Simulation summary

According to DFT (r2SCAN), L12 Pt3Zn has a shear modulus of 72.1 GPa and a Young's modulus of 196 GPa. At the DFT (r2SCAN) level, Ti5InC4 (space group R-3m) shows a shear modulus of 140 GPa and a Young's modulus of 335 GPa. At the DFT (r2SCAN) level, tetragonal Mo2B (space group I4/mcm) (no spin) shows a shear modulus of 157 GPa and a Young's modulus of 402 GPa. At the DFT (r2SCAN) level, ZrRh6Si3P (space group P-6m2) shows a shear modulus of 98 GPa and a Young's modulus of 259 GPa. At the DFT (r2SCAN) level, TiPdSi (space group P-62m) shows a shear modulus of 85 GPa and a Young's modulus of 219 GPa. At the DFT-PBE level, Tm2Pt4CdIn (space group P4/mmm) shows a shear modulus of 23.9 GPa and a Young's modulus of 67 GPa. At the DFT-PBE level, Ti6RhIr (space group P2/m) (spin-paired calculation) shows a shear modulus of 18 GPa and a Young's modulus of 53 GPa. At the DFT-PBE level, europium(II) metasilicate (space group Pm-3m) shows a shear modulus of 122.8 GPa and a Young's modulus of 299 GPa.